Simulation summary

compound, system, theory, remark, C_Q(¹⁷O) [MHz]
amorphous InGaZnO4 quenched at 3 K/ps, "O atom (bonded to 2 In and 1 Ga; 3.89 Å from the defect) at an O vacancy holding one H (charge +1; as H on metal; the missing O was bonded to 1 In and 2 Ga; nearest metals Ga at 1.5 Å, Ga at 2.0 Å, In at 2.5 Å, In at 3.2 Å and Ga at 3.6 Å)", LAK on r²SCAN geometries, such values missed their lab check; a learned potential made the glass; includes a lasting rearrangement of the glass, 4.34